DFT results

Q: What does DFT (PBEsol) give for Mo1 Na1 O1 S1 (R3m)?
A: The formation energy is -1.18 eV/atom.